DFT results

formula	space group	case	theory	remark	result
BaMgAsF	#129	phosphorus atom occupying an arsenic lattice site, 1/8 substitution	hybrid DFT (HSE06)	doubtful: it includes the strain energy of another functional's geometry	substitutional energy 0.1 eV
ordered Hf0.5Zr0.5SnS4	-	(100)-oriented film, thickness ~12 Å, Se replacing the outermost S atoms	hybrid DFT (HSE06)	-	valence band maximum below the vacuum level 6.3 eV
CaZnIn	#189	(10-10) surface, 18.8 Å thick	vdW-DF2	doubtful: it includes the strain energy of another functional's geometry	specific surface energy 0.5 J m⁻²
FeCo5Pd2	P3m1	(11-20) surface, 6.4 Å film	DFT (PBEsol)	-	nearest-neighbor distance averaged over all atoms 2.409 angstrom; slab thickness d between the centres of the outermost atoms 5.604 angstrom; minimum nearest-neighbour distance 2.315 angstrom
SnSeTe	-	indium atom occupying a tin lattice site in a sheet, 1/8 substitution	rev-vdW-DF2	-	substitutional energy -0.1 eV
ordered Mg0.5Zn0.5S0.5Se0.5	#160	(11-20) surface, 4.0 Å thick	DFT (r2SCAN)	-	electron affinity (EA) 3.0 eV
Ta2O5	Cmmm	H substituting for O (site 3 of 3), 10% H	DFT (r2SCAN)	-	cell length a 3.884 angstrom; lattice parameter b 12.89 angstrom; c-axis length 3.848 angstrom; ⟨d_NN⟩ (dopant site, 2-fold coordination) 1.918 angstrom; change in average atomic volume -0.191 %
Sb2SSeTe	#12	2D sheet, thickness of 2 layers	rVV10	-	cleavage energy E_cl 0.4 J m⁻²
orthorhombic perovskite scandium orthoaluminate	-	-	hybrid DFT (HSE06)	-	E_form -3.4 eV/atom
Zr3V3C	Fd-3m	Si substituting for C, 1 in 4	vdW-DF2	-	electronic density of states near the Fermi level (within about 0.4 eV) 1.259 states/eV per atom
TiIrAu	C2/m	(100) surface, 4.4 Å film	DFT (PBEsol)	-	work function 4.6 eV
ordered Sn0.25Ge0.5Si0.25Te0.5S1.5	#1	-	hybrid DFT (HSE06)	-	computed energy gap 2.3 eV
WMoGe2Si2	Amm2	-	DFT-LDA	doubtful: it includes the strain energy of another functional's geometry	E_form -0.3 eV/atom
WRuCu2Al6	#38	(010) surface, 6.4 Å thick	DFT (PBEsol)	-	work function 4.6 eV
Zn6SSe5	#25	tellurium atom occupying a selenium lattice site (site 2 of 3), 1/10 substitution	hybrid DFT (HSE06)	-	computed largest spacing between adjacent energy levels near the Fermi level 2.184 eV; computed occupied-unoccupied gap 2.184 eV
Sr2Pt4NiGe3	#115	neutral nickel-on-platinum antisite defect (site 3 of 3), 30-atom cell, chemical potentials of the pure elements	MACE-MPA-0 (machine-learned potential)	-	defect formation energy 0.7 eV